Simulation summary

When Au2CuSn4 (C2/m, no. 12) ((010) plane strained biaxially by +1.5%) is calculated with PBEsol, the cell volume per atom is 22.3 Å³/atom.

We ran PET-OMat-S (machine-learned potential) on SrMg2Hg2 (I4/mmm, no. 139) and found that its cell volume per atom is 27.1 Å³/atom.

When CdSc2SnO6 (R3, no. 146) is calculated with PBEsol, the cell volume per atom is 12.3 Å³/atom.

We ran r2SCAN+SOC on Ti3SbO2 (P-3m1, no. 164) and found that its cell volume per atom is 12.9 Å³/atom.